Calculated properties

With DFT (r2SCAN), we obtain for monoclinic Al₂Ca₄Sn₅ (P2/m) a Fermi-level DOS projected onto Ca 3d orbitals (per eV per Ca atom) of 0.22, a Fermi-level DOS projected onto Al 3p orbitals (per eV per Al atom) of 0.21, a Fermi-level DOS projected onto Sn 5s orbitals (per eV per Sn atom) of 0.040 and a Fermi-level DOS projected onto Sn 5p orbitals (per eV per Sn atom) of 0.27.

Calculations on cubic Cu₃S₄Sb (P4̄3m) with DFT (r2SCAN) yield an ωp of 1.87 eV, a vF,rms of 3.42 ×10⁵ m/s and a product of resistivity and mean free path of 52.3 ×10⁻¹⁶ Ω m².

Calculations on tetragonal AgSc₃Zr₂ (P4/mmm) with DFT (r2SCAN) (remark: metallic, and in good metals electrons carry most of the heat) yield a bulk-to-shear modulus ratio of 2.21, a longitudinal sound velocity of 4.78 km/s, a shear sound velocity of 2.54 km/s, a mean sound speed of 2.84 km/s, a Debye characteristic temperature of 299 K and a minimum lattice thermal conductivity of 0.69 W/mK.

Calculations on orthorhombic Ba₂Np₂O₇ (Imma) with r2SCAN+U yield a Ba 5p PDOS per atom integrated over occupied states of 5.9, a centre of gravity of the occupied Ba 5p states with respect to the top of the valence band of -12.03 eV, a Np 6d PDOS per atom integrated over occupied states of 1.6, a centre of gravity of the occupied Np 6d states with respect to the top of the valence band of -4.13 eV, a Np 5f PDOS per atom integrated over occupied states of 3.6 and a centre of gravity of the occupied Np 5f states with respect to the top of the valence band of -1.90 eV.

Calculations on tetragonal InPt₆Y (P4/mmm) with DFT (r2SCAN) yield a cell volume per atom of 17 Å³/atom.

Calculations on tetragonal Ca₂CuNi₃P₄ (P4̄m2) with DFT (r2SCAN) yield a ⟨q_Bader⟩(Ca) of 1.40 e, a ⟨q_Bader⟩(Ni) of -0.05 e, a ⟨q_Bader⟩(Cu) of 0.17 e and a ⟨q_Bader⟩(P) of -0.71 e.

Calculations on orthorhombic Au₆InPt (Amm2) with DFT (r2SCAN) yield a main component Vzz of the EFG tensor at In of 4.13 ×10²¹ V/m², a (Vxx − Vyy)/Vzz at the In site of 0.87, an In quadrupolar coupling constant CQ (absolute value) of 77.0 MHz and a highest nuclear quadrupole resonance frequency of indium of 12.0 MHz.

With DFT (r2SCAN), we obtain for monoclinic N₆ScW₂Y (C2/c) a bulk-to-shear modulus ratio of 2.36, a longitudinal sound velocity of 5.49 km/s, a shear sound velocity of 2.86 km/s, a mean sound speed of 3.20 km/s, a Debye characteristic temperature of 386 K and a minimum lattice thermal conductivity of 1.0 W/mK.

Calculations on tetragonal In₃La₄Rh (P4/mmm) with DFT (r2SCAN) yield a main component Vzz of the EFG tensor at Rh of 1.55 ×10²¹ V/m² and a (Vxx − Vyy)/Vzz at the Rh site of 0.00.

With DFT (r2SCAN), we obtain for tetragonal CsF₄IPb₂ (P4/mmm) a ΔEf of -2.3 eV atom⁻¹.

With DFT (r2SCAN), we obtain for tetragonal Au₄YZr (P4/mmm) a first-neighbor distance r(Au–Au) of 2.86 angstrom, a Zr–Au nearest-neighbor distance of 2.91 angstrom and an Y–Au nearest-neighbor distance of 3.01 angstrom.

Calculations on corundum-type rhodium sesquioxide with r2SCAN shifted to the HSE06 gap yield a real part of the refractive index at 589 nm with the electric field perpendicular to c of 3.56 and an index of refraction along c at a wavelength of 589 nm of 3.72.